Computed values

tetragonal Ge7Pb3 (space group #119) was studied in GGA-PBEsol, where its formation energy from the elements equals 0.2 eV per atom.
rhombohedral AuF6Ir (space group #148) was studied in DFT-LDA (remark: doubtful), where its average volume per atom equals 12 A^3/atom.
TiIr2B4 (space group Immm) (on the lattice of TiCo2B4) was studied in PBEsol+DMFT, where its maximum dynamically screened moment of a d shell in the paramagnetic state equals 0.043 Bohr magnetons, its maximum instantaneous local moment of a d shell equals 1.569 Bohr magnetons and its quasiparticle mass enhancement factor m*/mb equals 1.022.
MgAu4As2 (space group P42/mnm) (on the lattice of MgAu4P2) was studied in GGA-PBEsol, where its density of states N(E) averaged over approximately EF ± 0.4 eV equals 0.194 states/eV per atom.